With r2SCAN, we obtain for a Zn atom (neighbours O at 1.89, 1.90 and 2.33 Å; H at 1.66 Å; nearest metal Zn at 2.60 Å; 1.66 Å from the defect) at an O vacancy holding one H (charge -1; as H on metal; the missing O was bonded to 1 In and 3 Zn; nearest metals Zn at 1.9 Å, Zn at 2.0 Å, Zn at 2.1 Å, In at 2.1 Å and Zn at 3.0 Å) in amorphous In-Zn mixed oxide with a molar In-to-Zn ratio of 1:3 (remark: such values missed their lab check; a learned potential made the glass; it may ionize in a larger cell; metals trap two of the electrons, and in HSE06 such forms are almost never as stable as charge +1) a quadrupole coupling C_Q of ⁶⁷Zn of 33.9 MHz and a field-gradient asymmetry η of 0.63.